Calculated properties

ε-Fe5Al8 (1 1 0) | DFT (r2SCAN) | work function: 4.4 eV
La3TeS2 (10-13) (space group P-3m1, #164) | DFT (PBEsol) | work function: 2.8 eV
Mg5Rh6Ge (space group Immm), (001) surface | DFT (r2SCAN) | work function: 4.2 eV
Ni3IrSi4 (2 1 0) (space group P2_1/m, #11), no spin | RPBE | work function: 4.9 eV